With RPBE on r2SCAN geometries, we obtain for Y migration by the vacancy mechanism in NiAl (Pm-3m) (on Al's site, paired with a vacancy of Al, rich limits set by the pure elements or spontaneous vacancies, ignoring other compounds) (remark: the same calculation in r2SCAN missed its lab check; diffusion in real samples may be far faster) an activation energy for diffusion including vacancy formation in the nickel-rich limit of 2.13 eV and an activation energy for diffusion including vacancy formation in the aluminum-rich limit of 3.17 eV.
With optB86b-vdW on r2SCAN geometries, we obtain for Mn migration by the vacancy mechanism in HfC (Fm-3m) (on C's site, paired with a vacancy of C, rich limits set by the pure elements or spontaneous vacancies, ignoring other compounds) (remark: the same calculation in r2SCAN missed its lab check; diffusion in real samples may be far faster) an activation energy for diffusion including vacancy formation in the hafnium-rich limit of 2.21 eV and an activation energy for diffusion including vacancy formation in the carbon-rich limit of 3.62 eV.
With r2SCAN, we obtain for titanium diffusing by the vacancy mechanism in Si2Zr (Cmcm, orthorhombic) (replacing Zr, paired with a vacancy on the Zr sublattice, axis lengths c < a < b, element-rich limits from the pure elements or spontaneous vacancy formation, ignoring other compounds) (remark: this method missed its lab check; diffusion in real samples may be far faster) an activation energy for diffusion including vacancy formation in the zirconium-rich limit of 8.00 eV and an activation energy for diffusion including vacancy formation in the silicon-rich limit of 6.42 eV.
Calculations on chromium diffusing by the vacancy mechanism in AlRu (Pm-3m, cubic) (Ru sublattice, paired with V_Ru, rich limits at the elemental references or the onset of spontaneous vacancy formation, other compounds not considered) with PBEsol on r2SCAN geometries (remark: the same calculation in r2SCAN missed its lab check; an upper bound; diffusion in real samples may be far faster) yield an activation energy for diffusion including vacancy formation in the ruthenium-rich limit of 4.01 eV and an activation energy for diffusion including vacancy formation in the aluminum-rich limit of 2.75 eV.
Calculations on iridium diffusing by the vacancy mechanism in AlN2Ti (I4_1/amd, tetragonal) (ordered alloy, substitutional on the N site, paired with a N vacancy) with PBEsol on r2SCAN geometries (remark: the same calculation in r2SCAN missed its lab check; diffusion in real samples may be far faster) yield an equilibrium-vacancy diffusion activation energy with the chemical potential set by N2 of 6.16 eV.
With r2SCAN, we obtain for lanthanum diffusing by the vacancy mechanism in CTa2 (P-3m1, trigonal) (Ta sublattice, paired with V_Ta, rich limits at the elemental references or the onset of spontaneous vacancy formation, other compounds not considered) (remark: this method missed its lab check; diffusion in real samples may be far faster) an activation energy for diffusion including vacancy formation in the tantalum-rich limit of 7.52 eV and an activation energy for diffusion including vacancy formation in the carbon-rich limit of 6.42 eV.
With PBEsol on r2SCAN geometries, we obtain for bismuth diffusing by the vacancy mechanism in NiSi (Pnma, orthorhombic) (at a Si lattice site with a paired Si vacancy, cell axes ordered b < a < c, rich limits bounded by the pure elements or by spontaneously forming vacancies, no competing compounds included) (remark: the same calculation in r2SCAN missed its lab check; diffusion in real samples may be far faster) an activation energy for diffusion including vacancy formation in the nickel-rich limit of 1.79 eV and an activation energy for diffusion including vacancy formation in the silicon-rich limit of 2.97 eV.
With r2SCAN, we obtain for osmium diffusing by the vacancy mechanism in IrSi (Pnma, orthorhombic) (at an Ir lattice site with a paired Ir vacancy, cell axes ordered b < a < c, rich limits bounded by the pure elements or by spontaneously forming vacancies, no competing compounds included) (remark: this method missed its lab check; an upper bound; diffusion in real samples may be far faster) an activation energy for diffusion including vacancy formation in the iridium-rich limit of 4.84 eV and an activation energy for diffusion including vacancy formation in the silicon-rich limit of 3.38 eV.
With optB86b-vdW on r2SCAN geometries, we obtain for chromium diffusing by the vacancy mechanism in Mo3Si (Pm-3n, cubic) (Mo sublattice, paired with V_Mo, rich limits at the elemental references or the onset of spontaneous vacancy formation, other compounds not considered) (remark: the same calculation in r2SCAN missed its lab check; diffusion in real samples may be far faster) an activation energy for diffusion including vacancy formation in the molybdenum-rich limit of 4.70 eV and an activation energy for diffusion including vacancy formation in the silicon-rich limit of 4.29 eV.
With optB86b-vdW on r2SCAN geometries, we obtain for gallium diffusing by the vacancy mechanism in IrO2 (P4_2/mnm, tetragonal) (Ir sublattice, paired with V_Ir, rich limits at the elemental references or the onset of spontaneous vacancy formation, other compounds not considered) (remark: the same calculation in r2SCAN missed its lab check; diffusion in real samples may be far faster) an activation energy for diffusion including vacancy formation in the iridium-rich limit of 7.70 eV and an activation energy for diffusion including vacancy formation in the oxygen-rich limit of 4.86 eV.
Calculations on In migration by the vacancy mechanism in HfN (Fm-3m) (on Hf's site, paired with a vacancy of Hf, rich limits set by the pure elements or spontaneous vacancies, ignoring other compounds) with r2SCAN (remark: this method missed its lab check; diffusion in real samples may be far faster) yield an activation energy for diffusion including vacancy formation in the hafnium-rich limit of 5.40 eV and an activation energy for diffusion including vacancy formation in the nitrogen-rich limit of 4.52 eV.
With optB86b-vdW on r2SCAN geometries, we obtain for germanium diffusing by the vacancy mechanism in Al2Pt (Fm-3m, cubic) (Al sublattice, paired with V_Al, rich limits at the elemental references or the onset of spontaneous vacancy formation, other compounds not considered) (remark: the same calculation in r2SCAN missed its lab check; diffusion in real samples may be far faster) an activation energy for diffusion including vacancy formation in the platinum-rich limit of 1.96 eV and an activation energy for diffusion including vacancy formation in the aluminum-rich limit of 3.29 eV.
With PBEsol on r2SCAN geometries, we obtain for bismuth diffusing by the vacancy mechanism in NTa2 (P-31m, trigonal) (Ta sublattice, paired with V_Ta, rich limits at the elemental references or the onset of spontaneous vacancy formation, other compounds not considered) (remark: the same calculation in r2SCAN missed its lab check; diffusion in real samples may be far faster) an activation energy for diffusion including vacancy formation in the tantalum-rich limit of 5.61 eV and an activation energy for diffusion including vacancy formation in the nitrogen-rich limit of 4.03 eV.
Calculations on zirconium diffusing by the vacancy mechanism in N3Nb4 (I4/mmm, tetragonal) (Nb sublattice, paired with V_Nb, rich limits at the elemental references or the onset of spontaneous vacancy formation, other compounds not considered) with optB86b-vdW on r2SCAN geometries (remark: the same calculation in r2SCAN missed its lab check; diffusion in real samples may be far faster) yield an activation energy for diffusion including vacancy formation in the niobium-rich limit of 5.85 eV and an activation energy for diffusion including vacancy formation in the nitrogen-rich limit of 3.84 eV.
With RPBE on r2SCAN geometries, we obtain for yttrium diffusing by the vacancy mechanism in NTa (P-6m2, hexagonal) (Ta sublattice, paired with V_Ta, rich limits at the elemental references or the onset of spontaneous vacancy formation, other compounds not considered) (remark: the same calculation in r2SCAN missed its lab check; diffusion in real samples may be far faster) an activation energy for diffusion including vacancy formation in the tantalum-rich limit of 5.86 eV and an activation energy for diffusion including vacancy formation in the nitrogen-rich limit of 3.98 eV.
Calculations on iron diffusing by the vacancy mechanism in B2Hf (P6/mmm, hexagonal) (Hf sublattice, paired with V_Hf, rich limits at the elemental references or the onset of spontaneous vacancy formation, other compounds not considered) with r2SCAN (remark: this method missed its lab check; may not be converged with the cell's size; an upper bound; diffusion in real samples may be far faster) yield an activation energy for diffusion including vacancy formation in the hafnium-rich limit of 9.77 eV and an activation energy for diffusion including vacancy formation in the boron-rich limit of 6.56 eV.
Calculations on indium diffusing by the vacancy mechanism in Ni3Si (Pm-3m, cubic) (from In_Ni plus V_Ni, ground-state pair has In moved to the Si sublattice, rich-limit chemical potentials from the elements or vanishing vacancy formation energy, competing compounds neglected) with PBEsol on r2SCAN geometries (remark: the same calculation in r2SCAN missed its lab check; an upper bound; diffusion in real samples may be far faster) yield an activation energy for diffusion including vacancy formation in the nickel-rich limit of 2.45 eV and an activation energy for diffusion including vacancy formation in the silicon-rich limit of 1.74 eV.
Calculations on scandium diffusing by the vacancy mechanism in Ir (Fm-3m, cubic) (replacing iridium, with an iridium-site vacancy as its partner) with PBEsol on r2SCAN geometries (remark: the same calculation in r2SCAN missed its lab check on differences between solutes) yield an intrinsic diffusion activation energy (equilibrium vacancies) of 4.55 eV and a diffusion activation energy at constant vacancy concentration of 2.72 eV.
With r2SCAN, we obtain for rhodium diffusing by the vacancy mechanism in CW2 (P-31m, trigonal) (W sublattice, paired with V_W, rich limits at the elemental references or the onset of spontaneous vacancy formation, other compounds not considered) (remark: this method missed its lab check; diffusion in real samples may be far faster) an activation energy for diffusion including vacancy formation in the tungsten-rich limit of 4.08 eV and an activation energy for diffusion including vacancy formation in the carbon-rich limit of 4.04 eV.
Calculations on hafnium diffusing by the vacancy mechanism in CNTi2 (I4_1/amd, tetragonal) (ordered alloy, substitutional on the Ti site, paired with a Ti vacancy) with optB86b-vdW on r2SCAN geometries (remark: the same calculation in r2SCAN missed its lab check; diffusion in real samples may be far faster) yield a diffusion activation energy at the equilibrium vacancy concentration, bulk Ti reference of 10.32 eV.
Calculations on sodium diffusing by the vacancy mechanism in NNb (P-6m2, hexagonal) (Nb sublattice, paired with V_Nb, rich limits at the elemental references or the onset of spontaneous vacancy formation, other compounds not considered) with PBEsol on r2SCAN geometries (remark: the same calculation in r2SCAN missed its lab check; a structure wasn't relaxed in its final electronic state; diffusion in real samples may be far faster) yield an activation energy for diffusion including vacancy formation in the niobium-rich limit of 5.69 eV and an activation energy for diffusion including vacancy formation in the nitrogen-rich limit of 3.03 eV.
Calculations on vanadium diffusing by the vacancy mechanism in AlNTi2 (P6_3/mmc, hexagonal) (replacing aluminum, with an aluminum-site vacancy as its partner) with RPBE on r2SCAN geometries (remark: the same calculation in r2SCAN missed its lab check; an upper bound; diffusion in real samples may be far faster) yield a diffusion activation energy at the equilibrium vacancy concentration, bulk Al reference of 3.79 eV.
With optB86b-vdW on r2SCAN geometries, we obtain for Si migration by the vacancy mechanism in RuTi (Pm-3m) (on Ti's site, paired with a vacancy of Ti, rich limits set by the pure elements or spontaneous vacancies, ignoring other compounds) (remark: the same calculation in r2SCAN missed its lab check; an upper bound; diffusion in real samples may be far faster) an activation energy for diffusion including vacancy formation in the ruthenium-rich limit of 4.60 eV and an activation energy for diffusion including vacancy formation in the titanium-rich limit of 6.13 eV.
Calculations on rhodium diffusing by the vacancy mechanism in MoP (P-6m2, hexagonal) (Mo sublattice, paired with V_Mo, rich limits at the elemental references or the onset of spontaneous vacancy formation, other compounds not considered) with r2SCAN (remark: this method missed its lab check; diffusion in real samples may be far faster) yield an activation energy for diffusion including vacancy formation in the molybdenum-rich limit of 5.88 eV and an activation energy for diffusion including vacancy formation in the phosphorus-rich limit of 4.46 eV.